Simulation summary

When unstrained ZnLu2S4 (olivine type, Pnma) is measured, the band gap is 3.7 eV. When ZnLu₂S₄ in Fd3̄m, cubic (on the lattice of Lu2CdS4) is calculated with HSE06@PBE, the calculated minimum direct band gap is 1.787 eV.

When Sc₂YN₃ in P3̄m1, trigonal is calculated with PBEsol0 (remark: doubtful: the step to a band edge, which was taken from another method's bands, may not hold here), the calculated minimum direct band gap is 2.440 eV.

We ran DFT-LDA on TiSnPb₂O₆ in P4/mmm, tetragonal and found that its calculated minimum direct band gap is 1.726 eV.

We ran HSE06@PBE on TaNbO5 in Pmc21 (-1.5% uniaxial strain along [010]) and found that its calculated minimum direct band gap is 4.561 eV.